First-principles data

With DD-r2SCAN, we obtain for a substitutional zinc atom in diamond cubic silicon (Fd-3m, cubic) (energetically preferred configuration in each charge state) (remark: the spin is unsure) a V_rel (q = 0) of 2.5 Å^3, a slope of the defect formation energy versus biaxial strain in the (001) plane (tensile positive) for charge state 0 of -20 meV/%, a minimum ∂E_form/∂ε over orientations, uniaxial tension along [110] with lateral relaxation, charge state 0 of -37 meV/% and a strain derivative of the defect formation energy for uniaxial stress along [110] (tensile strain positive), charge state 0, maximum over defect orientations of 19 meV/%. With ωB97M-V/SMD//B3LYP-D4 with no outer waters, we obtain for aqueous-phase [B(C6H5O2)(OH)2] (trigonal planar, singlet, ligand bound by 1 phenolic O, protonated at phenolic O; ligand, in any protonation state: catecholate) a B partial atomic charge (IAO) of 0.99 e, an intrinsic atomic orbital charge on the catecholate ligand of -0.35 e, a mean q_IAO per OH ligand of -0.32 e and a max q_IAO(H) of 0.429 e. Calculations on the reaction O-H* + HfCl4 → O-HfCl3* + HCl at a full inhibitor layer of (dimethylamino)trimethylsilane (bound by SiMe3(NMe2) + H* → SiC3H9* + C2H7N; 2.7 per nm²) on amorphous MoO3 with 4.1 OH per nm² (a model of molybdenum's native oxide) (1.46 nm² cell) with optB88-vdW//r2SCAN+rVV10 (remark: not checked against measurements; a surface atom is drawn up, over an unknown barrier; one patch of a glass that a learned potential made) yield an overall energy change of reaction from isolated reactants to isolated products of 0.17 eV. Calculations on a short-circuited RuO2(100)/Hf0.5Zr0.5O2(001)/RuO2(100) capacitor with a polar Pca2_1 film and O-terminated electrodes (8 cation planes thick, ordered alloy, rutile RuO2 strained to fit the film, abrupt single-domain model, polarization counted from cubic fluorite, polarized from bottom to top, with one O vacancy in the outermost layer at the top interface, one per 79 Å², neutral cell) with r2SCAN+rVV10 (remark: not checked against measurements; the film became distorted at an interface) yield an electron donation from the defect to the bottom electrode (BE) atoms by Bader partitioning of 0.13 and a ΔNe (Bader, defect to top electrode's own atoms) of 0.65.